DFT results

According to r²SCAN, Ca2FeO3 in Immm (remark: not the ground state) has a calculated band gap of 0.7 eV. At the HISS level, In2Al3P5 in I-4m2 (at 3 GPa) shows a calculated band gap of 2.3 eV. Experiment gives unstrained Ta2B (C16 (Al2Cu type), I4/mcm) a band gap of 0 eV (a metal, no gap). At the LDA level, Ta2B in R3m (in the unit cell of Zr2B) shows a calculated band gap of 0.0 eV. At the GGA-PBEsol level, Cu2HgGeS2Te2 in Fmm2 (biaxial ε∥ = -0.8%, (010) plane) shows a calculated band gap of 0.0 eV.